Computed values

Within r2SCAN, rhodium interstitial in amorphous Al₂SiO₅ (q = +1, cell-to-cell mean) (remark: a learned potential made the glass) is found to have a Bader charge on the rhodium (Rh) atom before migration of 0.59 e, a M_tot at the migration IS of 1 Bohr magnetons, a closest-atom distance from Rh at the starting site for migration of 2.17 Å and an E_strain of the glass (initial state of migration) of 0.64 eV.
layered hexagonal (held flat) Al0.75Sc0.25N with Zn on 4.17% of the cation sites and Si on 4.17% of the cation sites (stress-free, one quasi-random Al32Sc12Si2Zn2N48 cell) was studied in r2SCAN+rVV10 (remark: not checked against measurements), where its a equals 3.391 Å and its c-axis lattice constant equals 4.259 Å.
Within LAK on r2SCAN geometries, an O atom (bonded to 2 In and 2 Zn at 1.95 to 2.21 Å) in amorphous In-Ga-Zn oxide (In:Ga:Zn = 2:3:1) (defect-free, quenched sample 3) (remark: such values missed their lab check; a learned potential made the glass; the sign means little, as η is near 1) is found to have a NQCC C_Q for ¹⁷O of -1.86 MHz.
Within r2SCAN on HSE06 geometries, Nb at the Hf position in m-hafnia (charge 0, spin 1/2, about C1 symmetry, nucleus: Hf with 7 O at 2.03 to 2.26 Å, 3.28 Å from the atom with the most spin) (remark: hardly checked against measurements for such a metal; the isotropic part lacks core polarization) is found to have a Hf-177 isotropic HFCC of 6.68 MHz and an axial part (A∥ − A_iso)/2 of the ¹⁷⁷Hf hyperfine tensor of 0.26 MHz.